First-principles data

We ran HSE06 on N on O's site in amorphous In-Ga-Zn oxide (In:Ga:Zn = 1:4:1) (mean over sites) (remark: a learned potential made the glass; not checked against measurements, and a related check on crystals missed; a single hole may be bound too weakly) and found that its effective electron–electron correlation energy U is -0.01 eV.
When N substituting for O near the a-HfO<sub>2</sub>/a-InGaZn<sub>4</sub>O<sub>7</sub> interface (3-coordinated site (all Hf) in amorphous HfO<sub>2</sub>, 0.7 Å away from interface 2) is calculated with HISS (remark: one site in one model; includes a wider rearrangement of the stack; not converged with the cell's size; the same calculation in HSE06 missed its lab check), the effective correlation energy U (negative for negative-U behavior), charge state +1 is -0.19 eV.
We ran HISS on N on O's site near the interface of amorphous HfO2 on amorphous SiO2 (1.3 Å into the amorphous HfO2 from interface 1, at a site bonded to 3 Hf) (remark: one site in one model; includes a wider rearrangement of the stack; not converged with the cell's size; the same calculation in HSE06 missed its lab check) and found that its effective correlation energy U (negative for negative-U behavior), charge state +1 is -0.70 eV and its effective correlation energy U (negative for negative-U behavior), charge state 0 is 0.24 eV.
We ran r2SCAN on missing O atom near the interface of amorphous HfO<sub>2</sub> with amorphous Al<sub>2</sub>O<sub>3</sub> (3-coordinated site (all Hf) in amorphous HfO<sub>2</sub>, 1.9 Å away from interface 1) (remark: one site in one model; the same calculation in HSE06 missed its lab check) and found that its effective correlation energy U (negative for negative-U behavior), charge state 0 is 0.27 eV and its effective correlation energy U (negative for negative-U behavior), charge state -1 is 0.24 eV.
When interstitial H near the interface of HfO2 on GaAs(110) (0.0 Å into the GaAs from interface 2, the lower (110) face of GaAs against HfO2, bonded to 1 H at charge +1, bonded to 1 Hf at charge -1) is calculated with TASK (remark: one site in one model; the defect moves or rebonds away from this site; the same calculation in HSE06 missed its lab check), the effective correlation energy U (negative for negative-U behavior), charge state 0 is -0.92 eV.
We ran r²SCAN+rVV10 on V_O near the a-Al<sub>2</sub>O<sub>3</sub>/1L-WSe<sub>2</sub> interface (3-coordinated site (all Al) in amorphous Al<sub>2</sub>O<sub>3</sub>, 4.8 Å away from interface 1) (remark: one site in one model; includes a wider rearrangement of the stack; a lower structure may be missing; the same calculation in HSE06 missed its lab check) and found that its effective correlation energy U (negative for negative-U behavior), charge state +1 is -1.07 eV.
We ran TASK on V_S near the a-Al<sub>2</sub>O<sub>3</sub>/1L-MoS<sub>2</sub> interface (depth 1.5 Å in the MoS<sub>2</sub> monolayer from interface 1, 3 Mo neighbours) (remark: one site in one model; a broken-symmetry spin state; the same calculation in HSE06 missed its lab check) and found that its effective correlation energy U (negative for negative-U behavior), charge state -1 is 0.61 eV.
We ran HSE06 on C on Si's site near the interface of Al2O3 on 4H-SiC(0001) (3.4 Å into the 4H-SiC from interface 1, the Si face, (0001), of 4H-SiC against Al2O3, at a site bonded to 4 C) (remark: one site in one model; this method missed its lab check) and found that its effective correlation energy U (negative for negative-U behavior), charge state 0 is 3.96 eV and its effective correlation energy U (negative for negative-U behavior), charge state -1 is -0.49 eV.